1. Lu2Ru0.25Ti1.75O7 (Fd-3m), random alloy: r2SCAN (remark: The cell didn't keep the structure that is given, since the atoms of one kind of site moved 0.18 Å together, so its values are those of a distorted form) mean magnitude of ms(Ru) inside atomic spheres 1.20 Bohr magnetons
2. monoclinic Nb₂TiC₃(010) surface (C2/m, monoclinic), TiNbC₂ termination above Nb₂C₂: r2SCAN scalar surface stress ½ Tr f (positive if tensile) 0.6 N/m